First-principles data

According to r2SCAN, a (112)-oriented Sc₆MnRu₅ surface (Immm) has an electron work function of 3.48 eV.

According to r2SCAN, a (001)-oriented Rh₂AuSn₄ surface (C2/m) has an electron work function of 4.52 eV.

According to r2SCAN, a (101̄2)-oriented HfZr₂ surface (P6/mmm) has an electron work function of 3.59 eV.

According to r2SCAN, a (001)-oriented Co₁₄Al surface (P4₂/mnm) has an electron work function of 4.44 eV.

At the r2SCAN level, a (120)-oriented ordered Hf₀.₅Zr₂.₅Si₂ surface (P4/m) shows an electron work function of 3.70 eV.

According to r2SCAN, a (001)-oriented BaAu₂In₂ surface (Pnma) has an electron work function of 2.90 eV.

According to r2SCAN, the (001) surface of Sr2IrO4 (I41/acd) has an electron work function of 2.25 eV.

At the r2SCAN level, a (103) slab of In (indium metal) (I4/mmm) shows an electron work function of 3.97 eV. Experiment gives In (I4/mmm) a work function of 4.02 eV.

At the r2SCAN level, the (001) surface of Sc3Rh2Ga9 (Immm) shows an electron work function of 3.97 eV.

At the PBEsol level, the (210) surface of ZrPtSi (Pnma) shows an electron work function of 4.39 eV.

At the r2SCAN level, a (001)-oriented MnMoN₂ surface (Pbcm) shows an electron work function of 3.66 eV.

At the r2SCAN level, a (001)-oriented Mg₂AgAl surface (Cmcm) shows an electron work function of 4.18 eV.